{"compound": "LiLuS2", "space_group": "I41/amd", "method": "MACE-MPA-0 (machine-learned potential)", "lowest optical-branch frequency at the BZ center (negative for an imaginary mode) [1/cm]": 74.75}
{"compound": "ScZrCoSi2 (010) surface", "space_group": "C2/m, No. 12", "system": "7.7 Å thin film", "method": "vdW-DF3-opt1", "electronic density of states near the Fermi level (within about 0.2 eV) [states/eV per atom]": 0.906}
{"compound": "Zr4CoGa", "space_group": "P4/mcc, No. 124", "system": "neutral point defect Vac_Co, simulation box of 24 atoms", "method": "HSE03", "electronic density of states near the Fermi level (within about 0.4 eV) [states/eV per atom]": 1.057}
{"compound": "CaZn2Bi2", "space_group": "P-3m1", "system": "(10-11) surface, 10.4 Å film", "method": "HSE06 hybrid DFT", "ionization potential (IP) [eV]": 4.14}
{"compound": "ordered Cd0.125Zn0.875S", "space_group": "Pm, No. 6", "system": "point defect As_S (site 6 of 8), 1-in-16 replacement", "method": "HSE06 hybrid DFT", "remark": "doubtful: differences from other cells or methods may come from unequal k-meshes, smearings or other settings", "calculated largest gap near E_F [eV]": 1.445}
{"compound": "KLiCu2Cl4 (001) surface", "space_group": "I222, No. 23", "system": "8.0 Å thin film", "method": "DFT (PBEsol)", "ionization potential (IP) [eV]": 5.45}
{"compound": "Ca4IrCu", "space_group": "C2/c, No. 15", "system": "neutral point defect Vac_Cu, 24-atom supercell, referenced to the pure elements", "method": "PET-OMat-S (machine-learned potential)", "energy of formation [eV]": 0.26}
{"compound": "CdZn3S4", "space_group": "Cm", "method": "r2SCAN+SOC", "remark": "doubtful: it includes the strain energy of another functional's geometry", "formation energy [eV/atom]": -0.93}
{"compound": "YIr2B2 (010) surface", "space_group": "Fddd, No. 70", "system": "4.6 Å thin film", "method": "SevenNet-0 (machine-learned potential)", "surface energy σ [J/m^2]": 1.39}
{"compound": "Pt3Ni", "system": "(100) film, about 8 Å thick, with V for the outermost Ni", "method": "DFT (PBEsol)", "average nearest-neighbor distance ⟨d_NN⟩ [Å]": 2.621, "vertical distance between the top and bottom atoms [Å]": 5.780, "substituent–host nearest-neighbor distance in the film [Å]": 2.555}
{"compound": "ferroelectric lithium tantalate", "system": "point defect Fe_Li, 1-in-8 replacement", "method": "HSE06 hybrid DFT", "remark": "doubtful: it includes the strain energy of another functional's geometry", "substitution energy [eV]": 3.62}
{"compound": "InHBr", "space_group": "C2/m, No. 12", "method": "sX-LDA", "calculated direct gap E_g,dir [eV]": 2.254}
{"compound": "Ag2CrO2", "space_group": "P-3m1, No. 164", "system": "neutral point defect Ag_Cr, simulation box of 35 atoms", "method": "HISS", "net spin magnetization integrated over the cell [μ_B]": 14.88, "largest local magnetic moment (spin contribution) [μ_B]": 2.505}
{"compound": "Ta4V2C3", "space_group": "P3m1, No. 156", "system": "point defect Nb_Ta (site 3 of 4), 1-in-16 replacement", "method": "r2SCAN meta-GGA", "substitution energy [eV]": 0.17}
{"compound": "Pt2Ag3 (001) surface", "space_group": "P4_2/m, No. 84", "system": "8.0 Å thin film", "method": "DFT (PBEsol)", "work function Φ [eV]": 5.07}
{"compound": "4M-yttrium fluoroselenide", "method": "HSE06 hybrid DFT", "calculated largest gap near E_F [eV]": 3.056, "calculated HOMO-LUMO gap [eV]": 3.056}
{"compound": "CaNi4Al8", "space_group": "C2/m, No. 12", "system": "neutral point defect Vac_Al (14-fold site), simulation box of 26 atoms", "method": "r2SCAN-L", "electronic density of states near the Fermi level (within about 0.4 eV) [states/eV per atom]": 0.381}
{"compound": "wurtz-stannite copper cadmium tin sulfide", "system": "point defect Hg_Cd, 1-in-4 replacement", "method": "DFT-LDA", "remark": "doubtful: it includes the strain energy of another functional's geometry", "substitution energy [eV]": 0.73}
{"compound": "Hf2SnS5Se", "system": "atomically thin sheet", "method": "HSEsol", "CBM depth below vacuum [eV]": 5.33}
{"compound": "BaCaSn", "system": "slab model of the (001) surface, thickness t ≈ 10 Å", "method": "DFT (PBEsol)", "ionization potential (IP) [eV]": 2.44}
{"compound": "CaAs2 (010) surface", "space_group": "Pnma, No. 62", "system": "7.6 Å thin film", "method": "DFT-LDA", "remark": "doubtful: it includes the strain energy of another functional's geometry", "surface energy σ [J/m^2]": 0.67}
{"compound": "Nb2Mo2CN3 (110) surface", "space_group": "P2/m, No. 10", "system": "7.6 Å thin film", "method": "DFT (PBEsol)", "electronic density of states near the Fermi level (within about 0.2 eV) [states/eV per atom]": 0.587}
{"compound": "Pt2NiAg", "system": "slab model of the (11-20) surface, thickness ≈ 8 Å, Cu substituted for the outermost Ag", "method": "r2SCAN meta-GGA", "work function Φ [eV]": 4.76}
{"compound": "CoNi4Cu5 (100) surface", "space_group": "C2/m, No. 12", "system": "6.2 Å thin film", "method": "MACE-MPA-0 (machine-learned potential)", "surface energy σ [J/m^2]": 1.88}